Calculated properties

CdHfO3 (space group R-3) | r2SCAN | absorption edge at α = 10 μm⁻¹ 4.606 eV | reflectance R at λ = 589 nm 12.48 % | n at 589 nm 2.093 | optical extinction coefficient at a wavelength of 589 nm 0.000 | n at 193 nm 2.791 | optical extinction coefficient at a wavelength of 193 nm 0.912
Fe2Ge8As3P5 (space group P1) | PBEsol | absorption edge at α = 10 μm⁻¹ 1.394 eV | reflectance R at λ = 589 nm 51.66 % | n at 589 nm 5.441 | n at 193 nm 1.075 | optical extinction coefficient at a wavelength of 193 nm 2.828
SnGe6Si (space group I-4) | HSE12 | absorption edge at α = 10 μm⁻¹ 2.075 eV | reflectance R at λ = 589 nm 43.64 % | n at 589 nm 4.834 | optical extinction coefficient at a wavelength of 589 nm 0.522 | n at 193 nm 1.153 | optical extinction coefficient at a wavelength of 193 nm 3.009
Li2AgPSe4 (space group I-42m) | HSE06 | absorption edge at α = 10 μm⁻¹ 3.027 eV | reflectance R at λ = 589 nm 18.23 % | n at 589 nm 2.490 | optical extinction coefficient at a wavelength of 589 nm 0.000 | n at 193 nm 2.131 | optical extinction coefficient at a wavelength of 193 nm 0.902